First-principles data

rev-vdW-DF2 run on ring scission on Mo(321) (*cyclo[BBB] → *BBB) finished: B–B distance at the transition state (breaking bond) = 2.11 Å, TS imaginary mode frequency with a frozen slab (absolute value) = 186 1/cm, net atomic Bader charges summed over the adsorbate in the transition state = -1.51 e, ZPE correction to Ea,fwd = -0.04 eV